Simulation summary

At the DFT (PBEsol) level, H-phase Ti₂AlC(10-10) (thickness t = 13.3 Å) shows an average DOS within approximately ±0.2 eV of the Fermi level of 0.586 states/eV per atom. According to DFT (PBEsol), FeTaO₄(001) [P2₁/c] (thickness t = 7.6 Å) (remark: not the ground state) has an average DOS within approximately ±0.2 eV of the Fermi level of 0.248 states/eV per atom, a spin polarization near E_F of -62.90 % and a maximum local spin moment of 3.796 Bohr magnetons. According to optB88-vdW, ordered NiGe₀.₅Si₀.₅(010) [Pmc2₁] (thickness t = 16.9 Å) has an average DOS within approximately ±0.2 eV of the Fermi level of 0.421 states/eV per atom. At the DFT-LDA level, La₂CdSi [Amm2] shows an average DOS within approximately ±0.2 eV of the Fermi level of 1.075 states/eV per atom and a mean Fermi velocity ⟨v_F⟩ of 2.151 10⁵ m/s. At the DFT-LDA level, W₄Re(0001) [R-3m] (thickness t = 9.1 Å) shows an average DOS within approximately ±0.2 eV of the Fermi level of 0.627 states/eV per atom. At the DFT (r2SCAN) level, MnSb(11-20) [P6₃/mmc] (thickness t = 4.0 Å) shows an average DOS within approximately ±0.2 eV of the Fermi level of 0.490 states/eV per atom, a spin polarization near E_F of 8.62 % and a maximum local spin moment of 3.640 Bohr magnetons. At the DFT (PBEsol) level, the (100) surface of Ag3Cd [Pnnm] (5.0 Å film) shows an average DOS within approximately ±0.2 eV of the Fermi level of 0.384 states/eV per atom. According to WC, WAlBi(100) [I4mm] (thickness t = 8.8 Å) has an average DOS within approximately ±0.2 eV of the Fermi level of 0.554 states/eV per atom. According to revPBE, FeB-type HfSi [Pnma] has an average DOS within approximately ±0.2 eV of the Fermi level of 0.227 states/eV per atom. At the DFT (PBE) level, gamma-TiAl(110) [P4/mmm] (thickness t = 4.0 Å) shows an average DOS within approximately ±0.2 eV of the Fermi level of 2.165 states/eV per atom. At the DFT (r2SCAN) level, AuCu₃Sn₄ [C2/m] shows an average DOS within approximately ±0.2 eV of the Fermi level of 0.300 states/eV per atom. According to PBE+rVV10L, a 2D slab of 1T-TiSe₂ (number of layers: 1) has an average DOS within approximately ±0.2 eV of the Fermi level of 0.309 states/eV per atom.